Compound	Space group	System	Theory	Result	experiment
Cd3PbS4	Pm-3m	-	PET-MAD-S 1.6 (machine-learned potential)	formation energy per atom -0.68 eV/atom	-
GaAl3Ru2	C2	-	vdW-DF3-opt1	formation energy per atom -0.62 eV/atom	-
Zr3SnPb2O9	Cmmm	-	MACE-MPA-0 (machine-learned potential)	average volume per atom 14.9 Å^3/atom	-
TaAu3S3Te	R3m	-	r2SCAN	computed direct band gap 1.517 eV	-
Cr8Al	I4/mmm	-1% uniaxial strain along [001]	MS2	computed bandgap 0.00 eV	-
AlGaBr6	Fm-3m	-	mTASK	average DOS within approximately ±0.2 eV of the Fermi level 0.287 states/eV per atom	-
C12H16CdN2S8	C2/m	-	r²SCAN+D3(BJ)	first-shell ⟨d⟩ at the S site 1.474 Å	-
α-tricadmium diphosphide	P42/nmc	-	r2SCAN	computed bandgap 0.43 eV	band gap 0.55 eV (tetragonal, low (cryogenic) temperature)